* hydroxylated monoclinic ZrO2 (-111) surface with a bridging OH density of 4.5 nm⁻², bis(ethylcyclopentadienyl)ruthenium adsorbed on a full inhibitor layer of (dimethylamino)trimethylsilane (bound by SiMe3(NMe2) + H* → SiC3H9* + C2H7N; 3.0 per nm²), less one molecule per cell,, 1.33 nm² cell, gas at 10 Pa: transition-state theory on optB88-vdW//r²SCAN+rVV10 (remark: not checked against measurements; with estimated vibrations) log10 of the equilibrium fractional coverage by the intact molecule at 250 °C, ignoring reactions -3.6
* bare Ru(0001) surface, (diisopropylamino)silane adsorbed on a full inhibitor layer of butanethiol (bound by BuSH → C4H9S* + ½ H2; 5.7 per nm²), 1.57 nm² cell, gas at 10 Pa: transition-state theory on rev-vdW-DF2//r²SCAN+rVV10 (remark: not checked against measurements; with estimated vibrations) log10 of the equilibrium fractional coverage by the intact molecule at 250 °C, ignoring reactions -11.3
* bare Cu(111) surface, methoxo(methyl)bis(methylcyclopentadienyl)hafnium adsorbed on a full inhibitor layer of acetylacetone (enol) (bound by Hacac → C5H7O2* + ½ H2; 2.7 per nm²), 1.48 nm² cell, gas at 10 Pa: transition-state theory on r²SCAN+rVV10 (remark: not checked against measurements; the inhibitors move aside, over an unknown barrier; with estimated vibrations) log10 of the equilibrium fractional coverage by the intact molecule at 250 °C, ignoring reactions -9.2
* methylated a-SiO2 representing SiOCH, with surface densities of 2.8 nm⁻² for Si-CH3 and 1.4 nm⁻² for OH, tricarbonyl(2,3-dimethylbutadiene)ruthenium adsorbed, 1.45 nm² cell, gas at 10 Pa: transition-state theory on r²SCAN+rVV10 (remark: not checked against measurements; one patch of a glass that a learned potential made; the slab may have a lower form) log10 of the equilibrium fractional coverage by the intact molecule at 250 °C, ignoring reactions -8.9
* bare W(110), dichlorobis(cyclopentadienyl)hafnium adsorbed, 1.13 nm² cell, gas at 10 Pa: transition-state theory on r²SCAN+rVV10 (remark: the adsorbed molecule has a nearly broken bond) log10 of the equilibrium fractional coverage by the intact molecule at 250 °C, ignoring reactions 0.0
* AlN(0001) with θ(NH2) = 0.75 and θ(NH3) = 0.25 per top-layer Al atom, bis(dimethylamino)dimethylsilane adsorbed, 1.00 nm² cell, gas at 10 Pa: transition-state theory on HSE06-D3(BJ)//r²SCAN+rVV10 (remark: not checked against measurements; the polar slab has an unscreened field) log10 of the equilibrium fractional coverage by the intact molecule at 250 °C, ignoring reactions -8.7
* Si0.5Ge0.5(100)-(2×1), with one H on each dimer atom, aniline adsorbed, 1.22 nm² cell, gas at 10 Pa: transition-state theory on ωB97M-V//r²SCAN+rVV10 (remark: not checked against measurements; one random arrangement of the alloy) log10 of the equilibrium fractional coverage by the intact molecule at 250 °C, ignoring reactions -8.2
* amorphous Al2O3 surface bearing 7.2 OH groups per nm², bis(tert-butylimido)bis(dimethylamido)molybdenum adsorbed, 2.22 nm² cell, gas at 10 Pa: transition-state theory on rev-vdW-DF2//r²SCAN+rVV10 (remark: not checked against measurements; includes a surface proton's move; one patch of a glass that a learned potential made; the slab has a lower form) log10 of the equilibrium fractional coverage by the intact molecule at 250 °C, ignoring reactions -8.4
* amorphous WO3 with an OH density of 4.1 nm⁻², as a model of native W oxide, ethanol adsorbed, 1.46 nm² cell, gas at 10 Pa: transition-state theory on optB88-vdW//r²SCAN+rVV10 (remark: not checked against measurements; one patch of a glass that a learned potential made) log10 of the equilibrium fractional coverage by the intact molecule at 250 °C, ignoring reactions -4.8
* HfO2 (amorphous, 6.7 surface F per nm²), aniline adsorbed, 1.19 nm² cell, gas at 10 Pa: transition-state theory on ωB97M-V//r²SCAN+rVV10 (remark: not checked against measurements; includes a rearrangement of the surface; one patch of a glass that a learned potential made; the slab has a lower form) log10 of the equilibrium fractional coverage by the intact molecule at 250 °C, ignoring reactions -0.1
* bare Mo(110) surface, Mo(CO)6 adsorbed on a full inhibitor layer of 1-octanethiol (bound by OctSH → C8H17S* + ½ H2; 5.9 per nm²), less one molecule per cell,, 1.54 nm² cell, gas at 10 Pa: transition-state theory on r²SCAN+rVV10 (remark: not checked against measurements; the reference layer relaxed to a lower form; with estimated vibrations) log10 of the equilibrium fractional coverage by the intact molecule at 250 °C, ignoring reactions -9.2
* clean (100)-oriented TiN surface, tricarbonyl(2,3-dimethylbutadiene)ruthenium adsorbed on a full inhibitor layer of acetylacetone (enol) (bound by Hacac → C5H7O2* + ½ H2; 3.4 per nm²), less one molecule per cell,, 1.78 nm² cell, gas at 10 Pa: transition-state theory on rev-vdW-DF2//r²SCAN+rVV10 (remark: not checked against measurements; its electronic state is in doubt; with estimated vibrations) log10 of the equilibrium fractional coverage by the intact molecule at 250 °C, ignoring reactions -11.6
* NH2/NH-terminated amorphous Si3N4 (4.3 NH2/nm², 4.3 NH/nm²), tetrakis(dimethylamido)titanium adsorbed on a full inhibitor layer of acetylacetone (enol) (bound by Hacac + NH2* → C5H7O2* + NH3; 3.4 per nm²), 1.16 nm² cell, gas at 10 Pa: transition-state theory on r²SCAN+rVV10 (remark: not checked against measurements; one patch of a glass that a learned potential made; the slab has a lower form; with estimated vibrations) log10 of the equilibrium fractional coverage by the intact molecule at 250 °C, ignoring reactions -8.7
* disordered RuO2 layer on Ru(0001), with 3.8 OH per nm² (a model of ruthenium's native oxide), pyridine adsorbed, 1.57 nm² cell, gas at 10 Pa: transition-state theory on r²SCAN+rVV10 (remark: not checked against measurements; includes a rearrangement of the surface; one patch of a glass that a learned potential made) log10 of the equilibrium fractional coverage by the intact molecule at 250 °C, ignoring reactions 0.0
* bare Pt(111), ethanol adsorbed, 1.07 nm² cell, gas at 10 Pa: transition-state theory on optB88-vdW//r²SCAN+rVV10 (remark: not checked against measurements; its electronic state is in doubt) log10 of the equilibrium fractional coverage by the intact molecule at 250 °C, ignoring reactions -6.0
* amorphous Si2N2O with surface coverages of 1.7 nm⁻² for NH2, 3.4 nm⁻² for OH and 3.4 nm⁻² for NH, (tert-butyl)phosphine adsorbed, 1.18 nm² cell, gas at 10 Pa: transition-state theory on optB88-vdW//r²SCAN+rVV10 (remark: not checked against measurements; one patch of a glass that a learned potential made; the slab has a lower form) log10 of the equilibrium fractional coverage by the intact molecule at 250 °C, ignoring reactions -6.6
* clean Ge(100)-p(2×2) with buckled dimers, SiH3Cl adsorbed, 1.28 nm² cell, gas at 10 Pa: transition-state theory on optB88-vdW//r²SCAN+rVV10 (remark: not checked against measurements) log10 of the equilibrium fractional coverage by the intact molecule at 250 °C, ignoring reactions -7.1
* amorphous TiO2 surface bearing 4.1 OH groups per nm², tetrakis(dimethylamido)hafnium adsorbed on a full inhibitor layer of pyridine (bound by pyridine + H* → C5H6N*; 1.4 per nm²), less one molecule per cell,, 1.46 nm² cell, gas at 10 Pa: transition-state theory on HSE06-D3(BJ)//r²SCAN+rVV10 (remark: not checked against measurements; one patch of a glass that a learned potential made; with estimated vibrations) log10 of the equilibrium fractional coverage by the intact molecule at 250 °C, ignoring reactions 0.0
* pristine C54-TiSi2(001), tetrakis(dimethylamido)hafnium adsorbed on a full inhibitor layer of butanal (bound by butanal → C4H7O* + H*; 3.8 per nm²), less one molecule per cell,, 1.57 nm² cell, gas at 10 Pa: transition-state theory on optB88-vdW//r²SCAN+rVV10 (remark: not checked against measurements; the inhibitors move aside, over an unknown barrier; the slab has a lower form; with estimated vibrations) log10 of the equilibrium fractional coverage by the intact molecule at 250 °C, ignoring reactions -2.5